Calculated properties

homolytic cleavage of the Ir–S bond in gaseous IrS
functional: CCSD(T)//ωB97X-D3(BJ)
remark: not checked against measurements; some of this molecule's thresholds have a large triples correction; includes a large, rough spin-orbit shift
bond dissociation energy D_0: 4.22 eV

substrate-free film of 3 cation layers cut parallel to (0001) from a wurtzite-type ZnO crystal (P63mc), bare, faces named by its polarization as cut
functional: HSE06 on r2SCAN+rVV10 geometries
remark: not checked against measurements; the film left that phase as it relaxed, and what it became depends on the search
slab energy in excess of the bulk crystal divided by the total area of both surfaces: 0.915 J/m²
energy referenced to the bulk hexagonal wurtzite (P63mc) crystal: 344.1 meV per cation
vacuum level of the positively polarized surface relative to the negatively polarized surface: -0.01 eV

thermal ALD of Rh on Rh(111) from Rh(cod)Cp, then H2, doses: 10 Pa for 2 s then 100 Pa for 10 s, with 5 s purges, cod: 1,5-cyclooctadiene
functional: a mean-field microkinetic model on optB88-vdW//rev-vdW-DF2 (worse than guessing on published processes)
remark: this model missed its lab check; the model has no sink for the precursor's carbon, so any that stays limits growth; no growth of Rh, with solid C favoured; that may be false, as this functional puts deposition too far uphill
net Rh growth per cycle at 200 °C: 0.14 atoms/nm²

low-density a-InGaZnO₄ (ρ = 5.24 g/cm³), O atom (bonded to 2 In and 1 Ga; 3.13 Å from the defect) at an O vacancy (charge 0; the missing O was bonded to 1 In, 1 Ga and 1 Zn; nearest metals Ga at 1.4 Å, Zn at 1.8 Å, In at 2.2 Å, Zn at 3.0 Å and In at 3.5 Å)
functional: HSE06 on r2SCAN geometries
remark: such values missed their lab check; a learned potential made the glass
¹⁷O quadrupole coupling constant (C_Q): 5.91 MHz

gaseous YCl
functional: r2SCAN-D4//PBE0-D3(BJ)
singlet → triplet spin-state energy ΔE: 24.7 kJ/mol

electron-attachment-induced cleavage of vapor-phase NiHCl into neutral NiCl and the atomic hydrogen anion
functional: r2SCAN-D4//ωB97X-D3(BJ)
remark: not checked against measurements
thermochemical reaction threshold ΔE(0 K): 2.03 eV

electron-impact ion-pair formation from gas-phase IrO₂Cl₂ giving IrOCl₂⁺ and O⁻
functional: r2SCAN-D4//ωB97X-D3(BJ)
remark: not checked against measurements
thermochemical reaction threshold ΔE(0 K): 11.62 eV

a-SiO₂/a-InGaZnO₄ stack (model 2), Ga atom (bonded to 5 O at 1.87 to 2.02 Å; 1.1 Å into the amorphous InGaZnO4 from the interface) in a stack
functional: PBEsol ΔSCF on HSE06 geometries
remark: atoms' shifts narrowly missed their lab check; one small model of the interface
Ga 2p CLS vs. mean BE inside a-InGaZnO₄: 0.01 eV
initial-state contribution to the Ga 2p core-level shift relative to the mean line inside the amorphous InGaZnO₄: -0.17 eV
core-hole screening contribution to the Ga 2p shift with respect to the average line in the interior of the amorphous InGaZnO₄: 0.18 eV

one Ga atom on free-standing pristine hexagonal bilayer SiO2, at the transition state for passing through
functional: r2SCAN+rVV10
deformation energy, E_def, of the 2D sheet: 0.13 eV

an isolated pair of neutral Na and Lu atoms, lowest electronic state found, relative to the separate atoms
functional: scalar-relativistic ωB97M-V
remark: not checked against measurements
energy relative to the separated atoms at R = 0.6 Å: 618.8 eV
energy relative to the separated atoms at R = 0.7 Å: 354.0 eV
energy relative to the separated atoms at R = 0.8 Å: 214.4 eV
energy relative to the separated atoms at R = 0.9 Å: 137.1 eV
energy relative to the separated atoms at R = 1 Å: 91.12 eV
energy relative to the separated atoms at R = 1.1 Å: 61.63 eV

rock-salt SnP in Fm-3m
functional: RPBE
remark: not checked against measurements
squared Drude plasma energy: 71.0 eV²

zinc-blende SiGe in F4̄3m, complex of a Si vacancy defect and an interstitial F atom, chemically ordered alloy, total spin moment of 2 μ_B in the -1 charge state and 1 μ_B in the -2 charge state
functional: DD-r2SCAN
remark: the same atoms are lower as another defect; the spin is unsure
mass-weighted atomic displacement between the relaxed -1 and -2 charge states: 2.55 amu^½ Å
largest single-atom relaxation between charge states -1 and -2: 0.26 Å